Simulation summary

Within WC, Mn2NiCo in C2/m (external pressure of 7.5 GPa) is found to have a density of states N(E) averaged over approximately E_F ± 0.2 eV of 1.534 states/eV per atom and a mean Fermi speed of 2.591 10⁵ m/s. Within DFT-PBE, Ge2COS in Cc (remark: without LO-TO splitting) is found to have a highest-frequency Γ mode without LO–TO splitting of 848 cm⁻¹. merenskyite (PdTe2) (-3% (0001) biaxial strain) was studied in PET-OMAD-S (machine-learned potential) (remark: without LO-TO splitting), where its highest-frequency Γ mode without LO–TO splitting equals 182 cm⁻¹. Rb2IrF6 in P-3m1 was studied in DFT-r2SCAN, where its net spin moment equals 0.11 μB per atom.